crystal; symmetry; system; method; remark; result
Ba3Sr2CdO6; C2; -; mBJ; -; calculated minimum direct band gap 4.195 eV
VHg; P21/m; on the lattice of VAu; r2SCAN meta-GGA; doubtful; "DOS near EF (about ±0.2 eV) 0.631 states/eV per atom; ⟨vF⟩ 4.077 10⁵ m/s"
AgSe2Y; C2/m; -; r2SCAN meta-GGA; -; ΔEf -1.43 eV atom⁻¹
NPTi3; I4/mcm; -; DFT (PBEsol); -; volume 12.7 Å³ per atom